Computed values

5-layer stack of MoS2 in AbA CaC BcB AbA BaB stacking, stacking listed bottom to top, anions in uppercase / rev-vdW-DF2 with spin-orbit coupling (remark: not checked against measurements) / valence band maximum relative to the vacuum above (at Γ): -5.430 eV / share of the valence band maximum on layer 1 from the bottom: 18 % / share of the valence band maximum on layer 2 from the bottom: 47 % / share of the valence band maximum on layer 3 from the bottom: 28 % / share of the valence band maximum on layer 4 from the bottom: 7 % / share of the valence band maximum on layer 5 from the bottom: 1 %
5-layer stack of H-MoTe2 in AbA BcB AbA BcB AbA stacking, stacking listed bottom to top, anions in uppercase / optB86b-vdW (remark: not checked against measurements) / valence band maximum relative to the vacuum above: -4.928 eV / conduction band minimum relative to the vacuum above: -4.084 eV